When VCo2Ga [Fm-3m] is calculated with WC, the electronic density of states near the Fermi level (within about 0.2 eV) is 0.479 states/eV per atom, the average Fermi velocity is 2.418 10⁵ m/s, the spin polarisation in the vicinity of the Fermi level is 85.97 % and the maximum atom-resolved spin moment is 0.901 Bohr magnetons.